First-principles data

a Si vacancy with 3 N in place of 3 C beside it near the interface of nitrided SiO2 on the polar faces of 4H-SiC, 3.2 Å into the 4H-SiC from interface 1, the Si face, (0001), of 4H-SiC against nitrided SiO2
functional: r2SCAN
remark: one site in one model; the same calculation in HSE06 missed its lab check
transition level above valence band of 4H-SiC (+1/0): 1.03 eV
transition level above valence band of 4H-SiC (0/-1): 1.18 eV